Simulation summary

crystal; symmetry; case; method; γ_surf [J/m2]
chalcopyrite MgSiAs2; I-42d; (110) surface; r²SCAN+rVV10; 0.85